* Se4Sn3Sr (space group R3m): HSEsol, of the electrons alone, at long wavelengths optical birefringence 0.080, index of refraction 3.960
* In2AlP3 (space group I-4m2): r2SCANh, of the electrons alone, at long wavelengths optical birefringence 0.009, index of refraction 2.880
* double perovskite Ca2NbO6Sc: r2SCANh, of the electrons alone, at long wavelengths optical birefringence 0.018, index of refraction 2.070
* LiNbO3-type FeO3Sc (space group R3c): HSE06, on the structure from r2SCAN+U, of the electrons alone, at long wavelengths optical birefringence 0.066, index of refraction 2.221